Simulation summary

ordered NiGe$_{0.5}$Si$_{0.5}$ (Pmc2$_{1}$, No. 26), (010)-oriented surface, 5.7 Å film
functional: DFT-PBE
DOS near E$_{F}$ (about ±0.2 eV): 0.653 states/eV per atom

HfZrN2 (P4/mmm), (110) surface, 6.9 Å film
functional: DFT-PBE
DOS near E$_{F}$ (about ±0.2 eV): 0.370 states/eV per atom